Computed values

Formula, Space group, Case, Functional, Surface energy γ [J/m2]
Ti4InN, Cmcm, (021) surface, r2SCAN meta-GGA, 1.8
tetragonal CsPb2Cl5(001) slab, -, -, r2SCAN+rVV10, 0.2